With DFT (LDA), we obtain for the Pd_Pt defect (site 2 of 2) in orthorhombic Fe2Pt3Ni3 (space group Pmm2, No. 25) (16.7% Pd-doped) an electronic DOS in a window of about ±0.4 eV centered on the Fermi energy of 1.046 states/eV per atom, a spin polarization P close to the Fermi level of -47.40 %, a total spin magnetic moment of the cell of 18.13 μ_B and a maximum atom-resolved spin moment of 2.929 μ_B.
Calculations on a neutral Ru-on-B antisite in ThRu3B2 (space group P6/mmm) (36-atom cell) with r²SCAN+D3(BJ)-ATM yield an electronic DOS in a window of about ±0.4 eV centered on the Fermi energy of 0.584 states/eV per atom.
Calculations on PtInAl (space group I-4m2) (under +3.6% of biaxial strain in the (001) plane) with DFT-PBEsol yield an electronic DOS in a window of about ±0.4 eV centered on the Fermi energy of 0.394 states/eV per atom.
With DFT-PBEsol, we obtain for the Ti_Ta defect in rhombohedral TaVC2 (space group R-3m, No. 166) (1 in every 7 substituted) an electronic DOS in a window of about ±0.4 eV centered on the Fermi energy of 0.412 states/eV per atom.